DFT results

At the GGA-PBEsol level, trirutile zinc tantalate (under biaxial strain of +1% in the (100) plane) shows an onset of strong absorption (10 per μm) of 3.436 eV, a reflectance at 589 nm of 19.62 %, a refractive index at 589 nm of 2.591, an extinction coefficient at 589 nm of 0.000, a refractive index at 193 nm of 1.599 and an extinction coefficient at 193 nm of 1.262. According to HSE06+D3, selenium dioxide [Pmc21] (under biaxial strain of +1% in the (010) plane) has an onset of strong absorption (10 per μm) of 5.652 eV, a reflectance at 589 nm of 9.732 %, a refractive index at 589 nm of 1.907, an extinction coefficient at 589 nm of 0.000, a refractive index at 193 nm of 2.392 and an extinction coefficient at 193 nm of 0.880. When unstrained SeO2 (P42/mbc) is measured, the refractive index is 1.76 (at 589 nm). At the r²SCAN level, Pb5ZnS3Te3 [P3m1] shows an onset of strong absorption (10 per μm) of 1.702 eV, a reflectance at 589 nm of 49.88 %, a refractive index at 589 nm of 5.380, an extinction coefficient at 589 nm of 1.494, a refractive index at 193 nm of 1.173 and an extinction coefficient at 193 nm of 1.805. According to HSE, SrPbZn2Cl8 [I-4] has an onset of strong absorption (10 per μm) of 5.598 eV, a reflectance at 589 nm of 9.570 %, a refractive index at 589 nm of 1.896, an extinction coefficient at 589 nm of 0.000, a refractive index at 193 nm of 2.250 and an extinction coefficient at 193 nm of 1.034. At the ωB97X level, ordered Hf0.5Zr0.5SiC2 [P3m1] (under biaxial strain of +3% in the (0001) plane) shows an onset of strong absorption (10 per μm) of 6.207 eV, a reflectance at 589 nm of 18.36 %, a refractive index at 589 nm of 2.499, an extinction coefficient at 589 nm of 0.000, a refractive index at 193 nm of 4.080 and an extinction coefficient at 193 nm of 1.087. At the HSE level, ordered Sn0.5Ge0.5O [Pc] shows an onset of strong absorption (10 per μm) of 3.649 eV, a reflectance at 589 nm of 18.62 %, a refractive index at 589 nm of 2.518, an extinction coefficient at 589 nm of 0.000, a refractive index at 193 nm of 1.760 and an extinction coefficient at 193 nm of 1.298. According to CAM-B3LYP, Sr2ZrO2Te2 [I4/mmm] has an onset of strong absorption (10 per μm) of 4.558 eV, a reflectance at 589 nm of 15.08 %, a refractive index at 589 nm of 2.269, an extinction coefficient at 589 nm of 0.000, a refractive index at 193 nm of 2.524 and an extinction coefficient at 193 nm of 0.800. At the r²SCAN level, tungsten trioxide [P6322] (remark: doubtful: two programs disagree under PBEsol) shows an onset of strong absorption (10 per μm) of 2.297 eV, a reflectance at 589 nm of 31.65 %, a refractive index at 589 nm of 3.565 and an extinction coefficient at 193 nm of 1.245. When WO3 (P21/c) is measured, the refractive index is 2.5 (single crystal, 298 K, mean of principal indices, modified Chaulnes method). At the mTASK level, Mg2GeO4 [C2/m] shows an onset of strong absorption (10 per μm) of 6.620 eV, a reflectance at 589 nm of 6.365 %, a refractive index at 589 nm of 1.675, an extinction coefficient at 589 nm of 0.000, a refractive index at 193 nm of 1.891 and an extinction coefficient at 193 nm of 0.136. In the lab, Mg2GeO4 (spinel, Fd-3m) shows a refractive index of 1.768 (at 589 nm). At the rSCAN level, orthorhombic cesium lead bromide shows an onset of strong absorption (10 per μm) of 4.157 eV, a reflectance at 589 nm of 12.61 %, a refractive index at 589 nm of 2.101, an extinction coefficient at 589 nm of 0.000, a refractive index at 193 nm of 1.206 and an extinction coefficient at 193 nm of 1.487. According to CAM-B3LYP, Fr2TeCl6 [Fm-3m] (+2.4% (110) biaxial strain, out-of-plane dimension fixed) has an onset of strong absorption (10 per μm) of 6.365 eV, a reflectance at 589 nm of 7.261 %, a refractive index at 589 nm of 1.738, an extinction coefficient at 589 nm of 0.000, a refractive index at 193 nm of 2.667 and an extinction coefficient at 193 nm of 0.243. At the r²SCAN level, PbTe [P63/mmc] (+2% uniaxial strain along [0001]) shows an onset of strong absorption (10 per μm) of 1.764 eV, a reflectance at 589 nm of 59.19 %, a refractive index at 589 nm of 6.133, an extinction coefficient at 589 nm of 3.038, a refractive index at 193 nm of 0.599 and an extinction coefficient at 193 nm of 1.957. When unstrained PbTe (Fm-3m) is measured, the refractive index is 5.7 (infrared). At the GGA-PBEsol level, AgAlGeS4 [I-4] (ε = +2% along [001], all other strain components zero) shows an onset of strong absorption (10 per μm) of 2.411 eV, a reflectance at 589 nm of 25.87 %, a refractive index at 589 nm of 3.070, an extinction coefficient at 589 nm of 0.021, a refractive index at 193 nm of 2.188 and an extinction coefficient at 193 nm of 1.738. At the evGW0@PBEsol level, gallium dibromide [C2/m] shows an onset of strong absorption (10 per μm) of 4.825 eV, a reflectance at 589 nm of 10.41 %, a refractive index at 589 nm of 1.952, an extinction coefficient at 589 nm of 0.000, a refractive index at 193 nm of 2.205 and an extinction coefficient at 193 nm of 0.518. According to DD-r2SCANH, xenon [Im-3m] (remark: doubtful: the result may owe much to the strain of another method's geometry) has an onset of strong absorption (10 per μm) of 10.48 eV, a reflectance at 589 nm of 3.160 %, a refractive index at 589 nm of 1.432, a refractive index at 193 nm of 1.518 and an extinction coefficient at 193 nm of 0.000. In experiments on Xe (solid, Fm-3m), the refractive index is 1.49 (40 K). According to SG4, CuAgSiSSe2 [P21] has an onset of strong absorption (10 per μm) of 1.811 eV, a reflectance at 589 nm of 34.10 %, a refractive index at 589 nm of 3.477, an extinction coefficient at 589 nm of 1.030, a refractive index at 193 nm of 2.164 and an extinction coefficient at 193 nm of 1.720. According to TASK, Te2O2SeS [Pm] (under biaxial strain of +2% in the (001) plane) has an onset of strong absorption (10 per μm) of 3.136 eV, a reflectance at 589 nm of 24.79 %, a refractive index at 589 nm of 2.983, an extinction coefficient at 589 nm of 0.005, a refractive index at 193 nm of 1.343 and an extinction coefficient at 193 nm of 1.857. At the r²SCAN level, Mg2InSbO6 [R3] shows an onset of strong absorption (10 per μm) of 4.149 eV, a reflectance at 589 nm of 10.33 %, a refractive index at 589 nm of 1.947, an extinction coefficient at 589 nm of 0.000, a refractive index at 193 nm of 2.080 and an extinction coefficient at 193 nm of 0.504. According to HSEsol, K2GeBr6 [I4/m] has an onset of strong absorption (10 per μm) of 2.948 eV, a reflectance at 589 nm of 11.87 %, a refractive index at 589 nm of 2.051, an extinction coefficient at 589 nm of 0.001, a refractive index at 193 nm of 2.413 and an extinction coefficient at 193 nm of 1.078. According to MN15, orthorhombic magnesium silicon nitride [Pna21] (at a pressure of 2 GPa) has an onset of strong absorption (10 per μm) of 8.411 eV, a reflectance at 589 nm of 9.076 %, a refractive index at 589 nm of 1.862, an extinction coefficient at 589 nm of 0.000, a refractive index at 193 nm of 2.097 and an extinction coefficient at 193 nm of 0.000. At the r2SCANh level, YScGa2N4 [I-4m2] shows an onset of strong absorption (10 per μm) of 3.703 eV, a reflectance at 589 nm of 23.38 %, a refractive index at 589 nm of 2.872, an extinction coefficient at 589 nm of 0.000, a refractive index at 193 nm of 3.045 and an extinction coefficient at 193 nm of 1.749. According to r2SCAN+D3(BJ), TiZr2S5Se [Cm] (-2.25% biaxial strain in the (001) plane) has an onset of strong absorption (10 per μm) of 1.455 eV, a reflectance at 589 nm of 39.74 %, a refractive index at 589 nm of 3.645, an extinction coefficient at 589 nm of 1.619, a refractive index at 193 nm of 1.974 and an extinction coefficient at 193 nm of 1.913. At the EV93 level, Na2AlH5 [P4/mmm] (under biaxial strain of +3.6% in the (110) plane) shows an onset of strong absorption (10 per μm) of 5.208 eV, a reflectance at 589 nm of 6.998 %, a refractive index at 589 nm of 1.719, an extinction coefficient at 589 nm of 0.000, a refractive index at 193 nm of 2.513 and an extinction coefficient at 193 nm of 0.901. According to r²SCAN, SbVO4 [I41/a] has an onset of strong absorption (10 per μm) of 1.478 eV, a reflectance at 589 nm of 25.72 %, a refractive index at 589 nm of 2.853, a refractive index at 193 nm of 2.443 and an extinction coefficient at 193 nm of 1.674.